Simulation summary

Calculations on an isolated Al2O3(010) slab of 10 cation layers built from the θ phase (C2/m) (indexed on a 11.8 × 2.9 × 5.6 Å cell, with 3 H2O taken up on each face per 64 Å² cell) with one-shot HSE06 on r²SCAN+rVV10 orbitals and geometries (remark: not checked against measurements) yield an energy above the bulk α polymorph (corundum, R-3c) plus free H2O at 0 K of 144.9 meV per cation and an energy of the bulk phase the film was cut from, relative to α (corundum, R-3c) of 45.1 meV per cation.
With ωB97M-V//ωB97X-D3(BJ), we obtain for the gas-phase dissociation Si(NMe2)(OEt)⁺ → Si(OEt) + NMe2⁺ (rearranged) (remark: not checked against measurements) a reaction energy for dissociation at 0 K of 1.74 eV.
With r2SCAN, we obtain for an O atom (neighbours In at 2.19 Å (which has 6 O), In at 2.21 Å (4 O), In at 2.23 Å (6 O), In at 2.23 Å (6 O); 2.85 Å from the defect) at interstitial H (charge -1; as H on metal; nearest metals In at 1.8 Å, In at 3.1 Å, In at 3.4 Å, In at 3.5 Å and In at 3.5 Å) in amorphous In-Ga-Zn oxide (In:Ga:Zn = 4:1:1) (remark: such values missed their lab check; a learned potential made the glass; usually not the lowest form at this charge) a ¹⁷O QCC (C_Q) of 1.72 MHz and an electric field gradient asymmetry parameter of 0.48.
With r2SCAN, we obtain for an O atom (bonded to 2 In and 1 Ga; 2.65 Å from the defect) at interstitial H (charge -1; as H on metal; nearest metals In at 2.0 Å, In at 2.0 Å, Ga at 3.0 Å, Ga at 3.2 Å and In at 3.5 Å) in amorphous In-Ga-O with In:Ga = 2:1 (remark: such values missed their lab check; a learned potential made the glass; usually not the lowest form at this charge; includes a lasting rearrangement of the glass) a ¹⁷O QCC (C_Q) of 5.42 MHz and an electric field gradient asymmetry parameter of 0.08.
Calculations on a regular As–As bond carrying 2 additional H atoms, near the Al2O3/As-terminated In0.5Ga0.5As(001) interface (1.2 Å into the In0.5Ga0.5As from interface 2, the lower As-terminated (001) face of In0.5Ga0.5As against Al2O3) with HSE06 (remark: one site in one model) yield an integrated spin density in charge state 0 of 0.00 Bohr magnetons.
Calculations on a Mn substitutional on Ga in cubic Ga7AlAs8 (space group F-43m) (an ordered alloy, on the 4a site with 4 As neighbours at a mean 2.46 Å, with the pure elements as reservoirs) with r²SCAN with HSE06 band edges (remark: not checked against measurements) yield a ΔHf (EF = E_VBM + Eg/2) of 0.49 eV and an equilibrium charge state for a mid-gap Fermi level of -1 e.
Calculations on a Ru substitutional on Zr in rhombohedral Pb2ZrTiO6 (space group R3m) with r2SCAN yield a distance between Ru and its nearest neighbor O in the -2 charge state of 2.09 angstrom, an off-center displacement of Ru (charge state -2) of 0.21 angstrom, a distance between Ru and its nearest neighbor O in the -4 charge state of 2.10 angstrom and an off-center displacement of Ru (charge state -4) of 0.74 angstrom.
With harmonic transition-state theory on r²SCAN+rVV10//rev-vdW-DF2, we obtain for SiCl3CH3* dissociation into CH3* and SiCl3* on the Co/Si-terminated CoSi2(110) surface (remark: the same calculation in rev-vdW-DF2 missed its lab check on barriers; a lower path, on which other bonds change too, may exist) a log10 k_fwd (s⁻¹) at 200 °C of -5.6, a log10 k_fwd (s⁻¹) at 300 °C of -2.6, a log10 k_fwd (s⁻¹) at 400 °C of -0.4, a log10(k_rev/s⁻¹) at 300 °C, per site at unit coverages of -7.0 and a log10 of the fraction of gas-phase collisions with the surface that lead to reaction at 300 °C of -14.5.
With HSE06, we obtain for a Si dangling bond (backed by three Si, a centre of the Pb family) with added H near the interface of HfO2/SiO2 bilayer on Si(110) (0.6 Å into the Si from interface 4, the lower (110) face of Si against SiO2) (remark: one site in one model; a lower structure may be missing; this method missed its lab check) a passivation energy E_pass vs. molecular H2 (EF = Ev + Eg/2 of Si, exothermic if negative) of -1.17 eV.
Calculations on the reaction of Ga(NH2)2(NH3)–NHGa(NH2)2(NH3) (model compound for GaN) with HF and the H3O⁺ ion that cleaves the Ga–N linkage in water (3 further explicit waters, etchant at 1 mol/L, its parts already together, a path on which the metal first binds the new group) with LC-ωPBE-D3(BJ)/SMD//B3LYP-D4 (remark: this method missed its lab check; includes the metal's uptake of water; the metal may hold too few waters; forms with a further bridge, which can be much lower, were left out) yield a complexation free energy at 25 °C (reactant complex minus separated reactants) of -309.8 kJ mol⁻¹, a G(TS1) − G(separated reactants) for Ga–F formation at 25 °C of -283.6 kJ mol⁻¹, a ΔG(INT) relative to isolated reactants (bond unbroken, new metal-bound group other than H₂O, T = 25 °C) of -327.9 kJ mol⁻¹, a relative free energy of TS2 at 25 °C (Ga-N cleavage, separated reactants taken as zero) of -259.7 kJ mol⁻¹ and a Gibbs energy ΔG of the post-reactive complex relative to the reactants at infinite separation (25 °C) of -335.2 kJ mol⁻¹.
Calculations on CH2C(C)CH2(ads) on Ni2Al3(10-11) with Al termination with optB88-vdW//rev-vdW-DF2 (remark: the same calculation in rev-vdW-DF2 missed its lab check) yield a formation energy w.r.t. CH4(g) + H2(g) of 3.28 eV.
Calculations on a surface C atom (bonded to 3 Si, and to C of the adsorbate; level with the adsorbate-free surface's top heavy atom) beside intact adsorbed aniline on bare 4H-SiC(11-20) (coverage 0.93 per nm²) with HSE06 ΔSCF on r²SCAN+rVV10 geometries yield a binding energy Eb of the carbon 1s level with respect to the vacuum level of the surface without adsorbates (calibrated to one measured line) of 288.93 eV and a C 1s core-level shift with respect to the substrate line of 1.03 eV.
With r2SCAN, we obtain for the Ti-H pair (Ti on Ir's site and interstitial H) in Ir (space group Fm-3m) (108-site supercell, 1.85 Å apart, sharing 3 host neighbours, H beside 3 Ir) a relaxation volume difference ΔΩ_rel (pair minus sum of isolated defects) of 0.9 Å³, a largest shift in position of any host atom of 0.09 angstrom, a partial charge on titanium from Bader analysis of 1.57 e, a minimum Ti-Ir distance of 2.63 angstrom, a distance of the titanium atom from its nominal lattice position of 0.11 angstrom and a partial charge on hydrogen from Bader analysis of -0.23 e.
Calculations on oxygen interstitial at the As-core 30-degree Shockley partial in cubic BAs (space group F-43m) (Burgers vector 1/6⟨112⟩, line along ⟨110⟩, glide plane (111), core structure: glide set, with its core atoms paired along the line, one defect per 13.5 Å of line) with r2SCAN yield a shortest interatomic distance to O at the core in charge state 0 of 1.40 angstrom, a Löwdin charge on O at the dislocation core in charge state 0 of -0.58 e, a core-centre distance of the minimum-energy site, charge 0 of 2.0 angstrom and a ΔV/V (Voronoi) of its most favorable site in the clean core (q = 0) of 5.7 %.
Calculations on O_i at a perfect screw dislocation on the basal plane of hexagonal AlN (space group P63mc) (Burgers vector 1/3⟨11-20⟩, line along ⟨11-20⟩, core structure: shuffle set, in the middle of a six-membered ring, one defect per 12.4 Å of line) with r2SCAN (remark: not checked against measurements) yield a (+1/0) transition level above the bulk valence band maximum for the defect at the dislocation core of 1.22 eV, a (0/-2) transition level above the bulk valence band maximum for the defect at the dislocation core of 3.96 eV, a charge transition level ε(+2/+1) in the bulk, relative to the VBM of 1.15 eV, a charge transition level ε(+1/0) in the bulk, relative to the VBM of 1.27 eV and a charge transition level ε(0/-2) in the bulk, relative to the VBM of 2.70 eV.
Calculations on an O atom (bonded to 1 Si at 1.63 Å and 1 Hf at 1.96 Å with an angle of 128°; 4.2 Å from the defect's centre; 2.0 Å into the amorphous SiO2 from the SiO2/HfO2 interface nearest the channel's upper face) at a Si dangling bond (backed by two Si and one Ge) with added Cl (charge 0; 0.5 Å into the amorphous SiO2 from the Si0.75Ge0.25/SiO2 interface at the channel's upper face) in a stack of HfO2/SiO2 on Si0.75Ge0.25(001) pseudomorphically strained to Si with r²SCAN ΔSCF on HSE06 geometries (remark: atoms' shifts narrowly missed their lab check; one small model of the interface; the alloy is an ordered stand-in; a final state kept from drawing electrons into an empty level) yield a ΔEB(O 1s) relative to the average inside the defect-free amorphous SiO2 on the upper channel surface of -0.79 eV.